DFT results

[r2SCAN] Cu4InBi [P-6m2], under 8 GPa pressure: average DOS within approximately ±0.2 eV of the Fermi level = 0.293 states/eV per atom
[r2SCAN] ReSSe, sheet, on the lattice of WSSe: average DOS within approximately ±0.2 eV of the Fermi level = 0.718 states/eV per atom, spin polarization ratio near the Fermi energy = 84.53 %, maximum atom-resolved spin moment = 0.641 Bohr magnetons
[PBE] W3Al [Pm-3n]: average DOS within approximately ±0.2 eV of the Fermi level = 0.427 states/eV per atom, Hill-averaged shear modulus G_H = 141.2 GPa, E_Hill = 357.3 GPa, C11 = 507.5 GPa, C12 = 126.1 GPa, C44 = 115.3 GPa
[PBE+rVV10L] fcc platinum: average DOS within approximately ±0.2 eV of the Fermi level = 1.867 states/eV per atom, ⟨v_F⟩ = 4.165 10⁵ m/s, Hill-averaged shear modulus G_H = 58.86 GPa, E_Hill = 164.3 GPa, C11 = 322.9 GPa, C12 = 231.3 GPa; vs measured: shear modulus = 64.2 GPa (pure, drawn), Young's modulus = 171 GPa (298 K, commercially pure), C11 = 346.7 GPa (cubic, single crystal), C12 = 250.7 GPa (fcc, 298 K)
[PBE+D3(BJ)] ordered GaP0.5Sb0.5 [R3m]: average DOS within approximately ±0.2 eV of the Fermi level = 0.042 states/eV per atom
[LDA] MoN [P-62m]: average DOS within approximately ±0.2 eV of the Fermi level = 0.865 states/eV per atom
[LAK] TiAl [P4/nmm]: average DOS within approximately ±0.2 eV of the Fermi level = 0.924 states/eV per atom, ⟨v_F⟩ = 2.977 10⁵ m/s
[PBEsol] Mn2FeNi [P4/mmm], biaxially strained by -2.25% in the (100) plane: average DOS within approximately ±0.2 eV of the Fermi level = 1.048 states/eV per atom, ⟨v_F⟩ = 2.271 10⁵ m/s, spin polarization ratio near the Fermi energy = 26.24 %, maximum atom-resolved spin moment = 2.711 Bohr magnetons, strain energy per atom = 5.789 meV atom⁻¹, direction-averaged in-plane stress σ_ip (positive for tension) = -3.523 GPa